Calculated properties

With r2SCAN+rVV10, we obtain for MoF6 adsorbed on aminated monoclinic HfO$_{2}$(001) with 3.8 × 10¹⁴ cm⁻² bridging NH$_{2}$ and 3.8 × 10¹⁴ cm⁻² bridging OH (cell footprint 1.06 nm²) (remark: not checked against measurements; includes a surface proton's move; the slab has a lower form) a molecular adsorption energy (negative if bound) of -1.52 eV.
Calculations on the reaction [C6H5N]H* + LaCp3 → [C6H5N]La(C5H5)2* + CpH (LaCp3 = tris(cyclopentadienyl)lanthanum) at a full inhibitor layer of aniline (bound by aniline → C6H6N* + ½ H2; 4.5 per nm²), less one molecule per cell, on pristine (100) surface of TiN (surface cell area 1.78 nm², p = 10 Pa) with transition-state theory on optB88-vdW//r2SCAN+rVV10 (remark: not checked against measurements; from a constrained structure, not a true saddle; with estimated vibrations) yield a log10 of the rate constant of the reaction from the adsorbed state in s⁻¹ (250 °C) of -15.0.